Simulation summary

Calculations on AuSnSe (space group Pnma) with r²SCAN+rVV10 yield an enthalpy of formation of -0.24 eV atom⁻¹.
Calculations on Zr4Mo2In3C3 (space group C2/c) with DFT (r2SCAN) yield an enthalpy of formation of -0.60 eV atom⁻¹.
With r²SCAN+rVV10, we obtain for Tl2PrSmS4 (space group P2/m) an enthalpy of formation of -1.68 eV atom⁻¹.
With DFT (r2SCAN), we obtain for Sc2MgAg (space group P4/mmm) an enthalpy of formation of -0.15 eV atom⁻¹.
Calculations on CaAg6O8 (space group Fm-3m) with DFT (r2SCAN) yield an enthalpy of formation of -0.57 eV atom⁻¹.
Calculations on Li3Mg2ReO6 (space group C2/m) with DFT (r2SCAN) yield an enthalpy of formation of -2.32 eV atom⁻¹.
With DFT (r2SCAN), we obtain for GdAmV2O8 (space group I-4m2) an enthalpy of formation of -3.13 eV atom⁻¹.
Calculations on SrCuVO4(OH) (space group P212121) with r²SCAN+U yield an enthalpy of formation of -2.19 eV atom⁻¹.